Computed values

Si substituting for Ga in SrLaGaO4 in I4mm (1 in 5) was studied in PBEsol (remark: doubtful), where its total magnetic moment per cell equals 0.108 μB and its maximum spin magnetic moment on a single atom equals 0.008 μB.
Cd substituting for In in LiSrIn3P4 in P-43m (16.7% Cd) was studied in WC (remark: doubtful: a missing or small moment may come from starting with too little spin, or none), where its total magnetic moment per cell equals 0.000 μB and its maximum spin magnetic moment on a single atom equals 0.000 μB.